Computed values

zinc-blende BeSe (F-43m) was studied in r²SCAN, where its VRH Poisson's ratio equals 0.215, its aggregate compressional wave velocity V_P equals 6.056 km/s, its polycrystalline shear wave velocity equals 3.647 km/s and its θ_D from elastic constants equals 464.8 K.
Within rigid-ion Morse (force field), trigonal ordered Mg0.25Zn0.75O (P3m1) ((0001)-plane biaxial strain: +1.2%) is found to have a ΔE vs. the undeformed cell of 1.697 meV per atom and an avg. in-plane stress (+ = tension) of 1.833 GPa.
InAl3O6 (Cm) was studied in SevenNet-0 (machine-learned potential), where its mean atomic volume equals 10.9 Å^3/atom.
orthorhombic ordered Cd0.5Zn0.5S0.5Se0.5 (Pmm2) (at p = 0.5 GPa) was studied in PBE, where its hole eff. mass (directional harmonic avg.) equals 0.263 m_0.